r2SCAN gives Y substituting for In in ordered In0.25Al0.75As in P-43m, #215 (an ordered alloy) a Bader charge of the Y atom in charge state 0 of 1.82 e.